{"formula": "amorphous indium gallium zinc oxide with an atomic ratio of In:Ga:Zn = 2:1:1", "case": "O atom (bonded to 1 In and 2 Ga; 3.16 Å from the defect) at an O vacancy (charge +2; the missing O was bonded to 1 In, 1 Ga and 2 Zn; nearest metals Zn at 1.9 Å, In at 2.4 Å, Zn at 2.8 Å, Ga at 2.8 Å and Ga at 3.6 Å)", "xc": "r²SCAN", "remark": "such values missed their lab check; a learned potential made the glass; includes a lasting rearrangement of the glass", "C_Q(¹⁷O) [MHz]": 5.53, "quadrupolar asymmetry parameter ηQ": 0.42}
{"formula": "amorphous In-Ga oxide (In:Ga = 1:5)", "case": "Ga atom (with a share of the trapped electrons; neighbours O at 1.88, 1.91 and 2.11 Å; nearest metal Ga at 2.44 Å; 1.47 Å from the defect) at an O vacancy (charge 0; the missing O was bonded to 3 Ga; nearest metals Ga at 1.5 Å, Ga at 1.8 Å, Ga at 2.1 Å, Ga at 3.2 Å and Ga at 3.5 Å)", "xc": "r²SCAN", "remark": "not checked against measurements; a learned potential made the glass; with the core hole its sign may differ", "initial-state ΔBE(Ga 1s) vs. the Ga mean in the defect-free film [eV]": 0.12, "initial-state contribution to the Ga 1s binding energy shift, referenced to the same atom with no defect present [eV]": -0.13}
{"formula": "wurtzite gallium nitride", "case": "antimony replacing gallium", "xc": "HSE06", "remark": "a charge may not be stable; the host's gap may be too narrow", "(1+/2+) double donor level above the valence band [eV]": 2.65, "(1+/2+) double donor level below the conduction band [eV]": 0.57, "(0/1+) donor level above the valence band [eV]": 2.73, "(0/1+) donor level below the conduction band [eV]": 0.48}
{"formula": "IGZO (InGaZnO4)", "sg": "P2/m, #10", "case": "manganese replacing gallium, Ga and Zn ordered in rows, charge +2, spin 1, about Cs symmetry, nucleus: Mn with 5 O at 1.67 to 2.09 Å, part of the defect and with the most spin", "xc": "DD-PBE0 on HSE06 geometries", "remark": "not checked against measurements", "e²Qq/h (⁵⁵Mn) [MHz]": -53.3}
{"formula": "Ir_3 cluster on a 1T-PtSe2 monolayer", "case": "minimum-energy piled-up or vertical arrangement", "xc": "r2SCAN+rVV10", "shortest Ir-Ir bond length in the cluster [Å]": 2.36, "distance to the nearest surface Se atom [Å]": 2.39, "Bader net charge on the supported cluster (positive = electron-deficient) [e]": 0.03, "sum of the Hirshfeld spin moments of the cluster atoms [μB]": 2.3, "E_adh (vs. isolated cluster at its as-adsorbed geometry, positive if bound) [eV]": 5.18}
{"formula": "amorphous Al2O3 with 7.2 OH per nm²", "case": "reaction O-H* + MoCl5 → O-MoCl4* + HCl at a full inhibitor layer of bis(dimethylamino)dimethylsilane (bound by SiMe2(NMe2)2 + H* → SiC4H12N* + C2H7N; 1.8 per nm²), less one molecule per cell,, 1.11 nm² cell, gas at 10 Pa", "xc": "transition-state theory on optB88-vdW//r2SCAN+rVV10", "remark": "not checked against measurements; one patch of a glass that a learned potential made; the slab has a lower form; with estimated vibrations", "Arrhenius activation energy of the surface reaction starting from the adsorbed state at 400 °C [eV]": 0.55, "log10 of the forward rate constant from the adsorbed state (s⁻¹) at 400 °C": 9.1, "log10 of the reverse rate constant in s⁻¹ at 400 °C": 8.5, "log10 of the reactive uptake coefficient at 400 °C": 0.0}
{"formula": "gas-phase reaction GeMe2(OMe)2 → GeMe2(OMe) + OMe", "xc": "a collision-limit estimate on PBE0-D3(BJ)", "remark": "not checked against measurements", "upper-bound log10 k(p→∞) at 200 °C, with k in s⁻¹": -21.4, "upper-bound log10 k(p→∞) at 300 °C, with k in s⁻¹": -14.3, "upper-bound log10 k(p→∞) at 400 °C, with k in s⁻¹": -9.3}
{"formula": "Cu(acac)2 adsorbed on Al-terminated θ-CuAl2(001) precovered with 1.6 acac per nm²", "case": "1.83 nm² cell, acac: acetylacetonate", "xc": "r2SCAN+rVV10//rev-vdW-DF2", "remark": "the same calculation in rev-vdW-DF2 missed its lab check on clean surfaces; the surface itself rearranges; the layer rearranges into a higher form than its reference, and a lower one may exist; it may split as it lands; a bond is so stretched that an adsorbate may be little more than its pieces", "adsorption energy difference from the bare surface (positive if weaker) [eV]": 0.31}